PBEsol gives As3 Ga6 P2 Sb1 [Cm] (remark: doubtful: the gap is so narrow that the bands may be inverted) a hole mass (harmonic mean over directions) of 0.082 m_e.
PBE gives Co1 Cu1 [P3m1] a net magnetic moment of 0.8 μB per atom.
WC gives a sheet of VOCl (+2% biaxial strain in its plane) a density of states within about 0.2 eV of the Fermi level of 0.851 states/eV per atom, a spin polarisation near the Fermi level of 100 % and a largest spin moment on one atom of 1.826 μB.
MACE-MPA-0 (machine-learned potential) predicts that C1 Ga2 O1 [P-6m2] has a volume of 12 Å³ per atom.
PBEsol gives Bi1 O6 Sn2 Ta1 [P4/mmm] (at the lattice parameters of Pb2BiTaO6) a mean distance to the nearest neighbour of 2.222 Å and a mean distance from the Sn site to its 12 nearest neighbours of 2.985 Å.
PET-OMat-S (machine-learned potential) predicts that MgCdPbGeO6 [R3] has a shear modulus (Hill average) of 62.08 GPa, a Young's modulus (Hill average) of 161.6 GPa, an elastic constant C11 of 248.2 GPa, an elastic constant C12 of 108.3 GPa, an elastic constant C13 of 80.75 GPa and an elastic constant C33 of 200.1 GPa.
PBEsol gives Al3 As2 Ga1 P2 [Pm] (under uniaxial strain of +1.6% in the [001] direction) a hole mass (harmonic mean over directions) of 0.258 m_e, an energy relative to the unstrained cell of 1.949 meV/atom and a uniaxial stress, positive in tension of 1.853 GPa.
PBEsol gives O3-type NaCrS2 a calculated band gap of 0.9 eV.
GW (G0W0 from PBE) predicts that matlockite-type SrFBr [P4/nmm] has a calculated band gap of 7.7 eV.
PET-OMAD-S (machine-learned potential) gives Co1 N1 [F-43m] (under uniaxial strain of -1.2% in the [111] direction) a lowest optical phonon at the zone centre (negative if imaginary) of 620.7 cm⁻¹.
WC predicts that PbCdS2 [P4/mmm] has a density of states within about 0.2 eV of the Fermi level of 0.141 states/eV per atom.
revPBE gives rock-salt SrS (remark: without LO-TO splitting) a highest zone-center phonon frequency of 163 cm⁻¹. Experiment gives it a zone-centre TO phonon of 185 cm⁻¹.